Simulation summary

* TiSnSe4(110) (Imma, no. 74), slab thickness = 10.4 Å: r²SCAN electron affinity 5.27 eV
* Mo6IrAu (Pm-3, no. 200), Li substituting for Au (Li_Au), substituted fraction x = 1/4: r2SCAN+D3(BJ)-ATM substitution energy 0.27 eV
* EuO (Fm-3m), (001) surface, 9.9 Å film: PBEsol largest spin moment on one atom 6.519 μB
* Hf2TiN3 (P-3m1), neutral Hf-on-Ti antisite, 24-atom cell: PBEsol mean outward shift of the defect site's first shell of neighbours 0.030 Å, largest shift of a host atom 0.032 Å
* Cd2HgZn2Se3S2 (Cm): PBE energy of formation -0.57 eV per atom
* MoZn7 (Fm-3m): PBEsol density of states within about 0.4 eV of the Fermi level 0.276 states/eV per atom
* A15 Nb3Ge, neutral C in an interstitial position (C_i), 32-atom cell, Nb-rich growth conditions: PET-OMat-S (machine-learned potential) defect formation energy 1.36 eV
* TaNbN2(11-20) (P-6m2, no. 187), slab thickness = 4.4 Å: PBEsol mean distance to the nearest neighbour 2.024 Å, distance between the film's outermost nuclei 2.904 Å, shortest distance between two atoms 1.986 Å
* CuAl6(100) (C2/m, no. 12), slab thickness = 13.3 Å: PBE surface energy 0.98 J/m²
* Sn2SSe (R-3m), (11-20) surface, 6.2 Å film: PBEsol surface energy 0.55 J/m²
* MgHgZn2O4(11-20) (P3m1, no. 156), slab thickness = 5.0 Å: WC ionization potential 5.18 eV
* TaAsP (C2/m, no. 12): LDA calculated band gap 0.00 eV